Computed values

Calculations on rhombohedral LaAlH6 (R-3m, rhombohedral) (biaxially strained by +1% in the (0001) plane) with DFT (PBEsol) yield a volume of 9.5 Å³/atom. With r2SCAN meta-GGA, we obtain for GaAlN2 (R3m) (+3% biaxial strain in the (0001) plane) a volume of 11.5 Å³/atom. Calculations on orthorhombic SnGeSi2O8 (Pmmm, orthorhombic) with SevenNet-0 (machine-learned potential) yield a volume of 9.6 Å³/atom. Calculations on monoclinic SnGeBi2Sb2Te8 (P2, monoclinic) with MACE-MPA-0 (machine-learned potential) yield a volume of 34.9 Å³/atom.